Simulation summary

At the DFT (PBE) level, Ti₂PdZn in P4/mmm (-3% biaxial strain in the (001) plane) shows a near-Fermi-level density of states (DOS, window half-width ≈ 0.2 eV) of 1.087 states/eV per atom and a mean magnitude of the group velocity on the Fermi surface of 2.378 10⁵ m/s.
According to DFT (PBE), CdSnO₂ in P4/mmm has a near-Fermi-level density of states (DOS, window half-width ≈ 0.2 eV) of 0.118 states/eV per atom.
According to DFT-LDA, ordered Nb₀.₅Ta₀.₅Co₃ in P4/mmm has a near-Fermi-level density of states (DOS, window half-width ≈ 0.2 eV) of 0.975 states/eV per atom.
At the DFT-LDA level, CdSnSe₂ in P6̄m2 (at 3 GPa) shows a near-Fermi-level density of states (DOS, window half-width ≈ 0.2 eV) of 0.342 states/eV per atom.
At the r2SCAN meta-GGA level, HfTa₂NbC₄ in P2/m (+1.5% shear strain between [010] and [001]) (remark: doubtful: a label or description may not fit the structure that was computed) shows a near-Fermi-level density of states (DOS, window half-width ≈ 0.2 eV) of 0.303 states/eV per atom, a ΔE vs. the undeformed cell of 1.781 meV per atom and a shear stress of 3.307 GPa.
According to DFT (PBEsol), AlCu₃ in Pmm2 (on the lattice of NiCu3) has a near-Fermi-level density of states (DOS, window half-width ≈ 0.2 eV) of 0.293 states/eV per atom, a direction-averaged ω_p of 7.587 eV and a directionally averaged resistivity–mean free path product of 8.278 10⁻¹⁶ Ω m².
At the DFT (PBE) level, Mo₂Zr₂TiN₅ in R3̄m (remark: doubtful: the k-mesh, or the interpolation on it, may be too coarse) shows a near-Fermi-level density of states (DOS, window half-width ≈ 0.2 eV) of 0.507 states/eV per atom.
According to DFT (PBEsol), ordered NaMg₀.₅Hg₀.₅ in P6₃/mmc has a near-Fermi-level density of states (DOS, window half-width ≈ 0.2 eV) of 0.486 states/eV per atom.
According to r2SCAN meta-GGA, IrPt in P3̄m1 has a near-Fermi-level density of states (DOS, window half-width ≈ 0.2 eV) of 1.425 states/eV per atom.
At the r2SCAN meta-GGA level, RhAl₃ in P4/mmm shows a near-Fermi-level density of states (DOS, window half-width ≈ 0.2 eV) of 0.373 states/eV per atom and a mean magnitude of the group velocity on the Fermi surface of 7.495 10⁵ m/s.
At the DFT (PBEsol) level, InSn in Cmme shows a near-Fermi-level density of states (DOS, window half-width ≈ 0.2 eV) of 0.470 states/eV per atom and a mean magnitude of the group velocity on the Fermi surface of 10.10 10⁵ m/s.
According to rSCAN, ordered Ta₀.₅Nb₀.₅B in R3̄m has a near-Fermi-level density of states (DOS, window half-width ≈ 0.2 eV) of 0.180 states/eV per atom and a mean magnitude of the group velocity on the Fermi surface of 6.133 10⁵ m/s.
At the optB88-vdW level, D019 Ti₃Sn shows a near-Fermi-level density of states (DOS, window half-width ≈ 0.2 eV) of 1.097 states/eV per atom.
At the r2SCAN meta-GGA level, tungsten (W) shows a near-Fermi-level density of states (DOS, window half-width ≈ 0.2 eV) of 0.392 states/eV per atom, a mean magnitude of the group velocity on the Fermi surface of 8.737 10⁵ m/s, a Hill shear modulus of 158.9 GPa, an E_VRH of 411.2 GPa, an elastic stiffness constant C11 of 570.1 GPa and an elastic stiffness constant C12 of 212.9 GPa. Experimentally, W (Im-3m) has a shear modulus of 150 GPa (approximate), a Young's modulus of 411 GPa (isotropic), a C11 of 501 GPa (cubic, single crystal, 293 K) and a C12 of 205 GPa (single crystal, 293 K).
According to AM05, LiNi3Cu3Ge in Amm2 has a near-Fermi-level density of states (DOS, window half-width ≈ 0.2 eV) of 0.470 states/eV per atom.
According to SCAN, ordered Sn₀.₁₂₅Ge₀.₈₇₅ in R3 (+3.6% biaxial strain in the (0001) plane) has a near-Fermi-level density of states (DOS, window half-width ≈ 0.2 eV) of 0.323 states/eV per atom.
At the DFT (PBE) level, TaMoIr₃Co₃ in Amm2 (+1.5% biaxial strain in the (010) plane) shows a near-Fermi-level density of states (DOS, window half-width ≈ 0.2 eV) of 0.747 states/eV per atom.
According to DFT (PBE), Ge₂ScGaTe₅ in P3m1 has a near-Fermi-level density of states (DOS, window half-width ≈ 0.2 eV) of 0.403 states/eV per atom.
According to DFT (PBE), B2 TiFe (remark: doubtful) has a near-Fermi-level density of states (DOS, window half-width ≈ 0.2 eV) of 0.295 states/eV per atom and a mean magnitude of the group velocity on the Fermi surface of 4.101 10⁵ m/s.
At the r2SCAN meta-GGA level, TiNbC₂ in P4/mmm (+4.5% biaxial strain in the (001) plane) shows a near-Fermi-level density of states (DOS, window half-width ≈ 0.2 eV) of 0.328 states/eV per atom and a mean magnitude of the group velocity on the Fermi surface of 6.478 10⁵ m/s.
At the rVV10 level, L12 Pt₃Zn in Pm3̄m (on the lattice of Pt3Ag) shows a near-Fermi-level density of states (DOS, window half-width ≈ 0.2 eV) of 1.082 states/eV per atom.
At the DFT (PBE) level, ordered Sn₀.₂₅Si₀.₇₅ in P4̄m2 (on the lattice of GeSi3) (remark: doubtful) shows a near-Fermi-level density of states (DOS, window half-width ≈ 0.2 eV) of 0.024 states/eV per atom.
According to DFT (PBE), NaLaTa₂O₆ in P4/mmm (+1% biaxial strain in the (110) plane) has a near-Fermi-level density of states (DOS, window half-width ≈ 0.2 eV) of 0.266 states/eV per atom.
According to DFT (PBEsol), ZnB₄Sn in Pmmm (at 8 GPa) has a near-Fermi-level density of states (DOS, window half-width ≈ 0.2 eV) of 0.177 states/eV per atom.